According to LDA, indium incorporated on the magnesium sublattice (In<sub>Mg</sub>) (next to 3 Se and 1 Te) in Mg<sub>2</sub>Cd<sub>4</sub>Se<sub>3</sub>Te<sub>3</sub> (Cm, monoclinic) (1 in 6) (remark: doubtful) has a calculated width of the largest electronic gap close to E<sub>F</sub> of 0.386 eV.

According to PBEsol+SOC, K3ReH6 (Fm-3m) has a calculated electronic band gap of 0.00 eV.

At the PBEsol level, NaPdO<sub>6</sub>I (P312, trigonal) shows a bulk modulus K of 59 GPa.

At the HSE06 level, the (100) surface of Zr2CoGe (P21/m) (10.1 Å film) shows a calculated electronic band gap of 0.00 eV.

According to HISS, a (111)-oriented BaBi<sub>3</sub> surface (Pm-3m, cubic) (5.8 Å film) (remark: doubtful: it includes the strain energy of another functional's geometry) has a surface energy per unit area of 0.28 J m-2.

According to HSE06, a (001)-oriented CrAl<sub>2</sub> surface (I4<sub>1</sub>/amd, tetragonal) (11.5 Å film) has a DOS within ~0.2 eV of E<sub>F</sub> of 0.332 states/eV per atom, a spin polarization around the Fermi energy of -30.66 % and a largest local magnetic moment (spin contribution) of 3.805 Bohr magnetons.

According to mBEEF, cobalt incorporated on the nickel sublattice (Co<sub>Ni</sub>) (site 3 of 3) in La<sub>2</sub>Ni<sub>3</sub>P<sub>4</sub> (P-4m2, tetragonal) (1 in 12) has a DOS within ~0.4 eV of E<sub>F</sub> of 0.431 states/eV per atom.

According to vdW-DF-cx, a (010)-oriented Bi<sub>2</sub>InO<sub>4</sub>F surface (C2/m, monoclinic) (3.4 Å film) has an ionization potential (IP) of 6.32 eV.

At the r2SCAN+D3(BJ) level, the (001) surface of AlSiP3 (Pnma) (6.1 Å film) shows an ionization potential (IP) of 5.36 eV.

According to HSE06, a (10-10)-oriented Ti<sub>3</sub>W<sub>3</sub>Al<sub>2</sub> surface (R32, rhombohedral) (8.2 Å film) (remark: doubtful: it includes the strain energy of another functional's geometry) has a surface energy per unit area of 2.40 J m-2.

At the PBEsol+DMFT level, a (110) film of Co2PtAl3 (about 8 Å thick (on the ordered crystal's own axes)) shows a max. long-lived d moment (PM state) of 0.528 Bohr magnetons, a max. d-shell μ<sub>inst</sub> of 1.423 Bohr magnetons and a quasiparticle mass renormalisation of 1.673.

At the HSE06 level, a neutral C vacancy (next to 2 Hf and 4 Nb) in HfNb5C4 (P-1) (30-atom cell, from the pure elements) (remark: doubtful: it includes the strain energy of another functional's geometry) shows a formation energy E<sub>f</sub> of 1.93 eV.

According to evGW0@r2SCAN, Se substituting for S (site 2 of 3) in Ag2HgSnS4 (Pmn21) (1 in 16) has a calculated width of the largest electronic gap close to E<sub>F</sub> of 0.549 eV and a calculated E<sub>LUMO</sub> − E<sub>HOMO</sub> of 0.549 eV. In the lab, undoped Ag2HgSnS4 (wurtzite-stannite, Pmn21) shows a band gap of 1.32 eV.

At the HSE06 level, a (110)-oriented NaAuC<sub>2</sub> surface (P4/mmm, tetragonal) (7.9 Å film) shows a calculated lowest direct bandgap of 2.501 eV.

At the SOGGA level, a neutral hydrogen interstitial (H<sub>i</sub>) in RbO<sub>8</sub> (P4/mmm, tetragonal) (36-atom cell) shows a DOS within ~0.4 eV of E<sub>F</sub> of 0.458 states/eV per atom.

At the PET-OMat-S (machine-learned potential) level, V<sub>4</sub>AuC<sub>3</sub> (P6<sub>3</sub>/mmc, hexagonal) shows a formation energy of -0.47 eV atom⁻¹.

At the PBEsol level, ordered GaSb<sub>0.25</sub>As<sub>0.75</sub> (Cm, monoclinic) shows an atomic volume of 24.1 Å3/atom.

According to MEAM (force field), TiNi2 (P63/mmc) has a C<sub>44</sub> of 58.15 GPa, a Poisson's ratio (Voigt–Reuss–Hill average) of 0.307, a longitudinal sound velocity v<sub>l</sub> (polycrystalline) of 5.925 km/s, a transverse wave speed c<sub>T</sub> in a polycrystalline solid of 3.125 km/s and a Debye temperature derived from elastic moduli of 445.1 K.

According to MACE-MPA-0 (machine-learned potential), SiO<sub>2</sub> (P2<sub>1</sub>/c, monoclinic) has a formation energy of -2.96 eV atom⁻¹. When SiO2 (cristobalite) is measured, the formation enthalpy is -909.5 kJ/mol (298 K).

According to HSE06, a neutral hafnium antisite on the gallium site (Hf<sub>Ga</sub>) in Hf<sub>2</sub>GaC (R3m, rhombohedral) (28-atom cell, from the pure elements) (remark: doubtful: it includes the strain energy of another functional's geometry) has a formation energy E<sub>f</sub> of 2.37 eV.

At the r2SCAN level, copper incorporated on the zinc sublattice (Cu<sub>Zn</sub>) in YIrZn (P31m, trigonal) (1 in 9) shows a DOS within ~0.4 eV of E<sub>F</sub> of 0.415 states/eV per atom.

At the PBEsol level, ordered Mo<sub>1.5</sub>W<sub>0.5</sub>CoNi<sub>4</sub>Cu (I4/mmm, tetragonal) shows an atomic volume of 11.7 Å3/atom.

According to LDA, Al substituting for In in Cu3In (C2/m) (1 in 8) has a DOS within ~0.4 eV of E<sub>F</sub> of 0.277 states/eV per atom.

According to PBEsol, the (11-20) surface of Ti4SnC2Se (P-6m2) (4.8 Å film) has a surface energy per unit area of 2.20 J m-2.